Simulation summary

We ran r²SCAN on AgAu (Pmma) and found that its density is 14.53 g/cm3, its mean NN distance is 2.852 Å, its mean bond length at the Au site for 12-fold coordination is 2.911 Å and its mean bond length at the Ag site for 12-fold coordination is 2.909 Å.

When LiTiPtIn (F-43m) is calculated with HSEsol, the calculated electronic band gap is 1.37 eV.

When AgAl2Ru3Ti2 (I-4m2) is calculated with HSE, the cell volume per atom is 14.2 Å3/atom.

We ran GGA-PBEsol on CdHOBr (P63mc) (+4.5% biaxial strain in the (0001) plane) and found that its wavenumber of the lowest-lying optical phonon at the Brillouin zone centre (negative if imaginary) is 35.70 cm-1, its direction-averaged optical dielectric constant is 4.441, its direction-averaged n(0) is 2.107 and its birefringence (ne − no) is -0.057.

When ordered KAlSe1.5Te0.5 (C2) is calculated with GGA-PBEsol, the wavenumber of the lowest-lying optical phonon at the Brillouin zone centre (negative if imaginary) is 40.33 cm-1, the direction-averaged optical dielectric constant is 5.010 and the direction-averaged n(0) is 2.238.

When ordered Cd0.5Hg0.5S0.75Te0.25 (Pc) is calculated with GGA-PBEsol, the formation enthalpy is -0.36 eV atom⁻¹.

When BNiRh2Sc (P4/mmm) is calculated with HSE, the calculated electronic band gap is 0.00 eV.

When ordered Cd0.25Zn0.75Se0.25Te0.5S0.25 (Pm) is calculated with r2SCAN+SOC, the calculated electronic band gap is 0.68 eV.